Computed values

F–Si(O)–O–Si–OH dimer / Quantum ESPRESSO (PBE, equivalent core) / core-level shift (CLS) of O 1s: 0.18 eV / shift in 2p binding energy of the Si atom on the left: 2.45 eV / 2p core-level shift (CLS) of the right-hand silicon atom: 1.76 eV
F–Si(CH2)–O–Si–CH3 dimers at +2% strain / VASP (PBE, half hole) / core-level shift (CLS) of O 1s: -0.90 eV / shift in 2p binding energy of the Si atom on the left: 1.82 eV / 2p core-level shift (CLS) of the right-hand silicon atom: 1.18 eV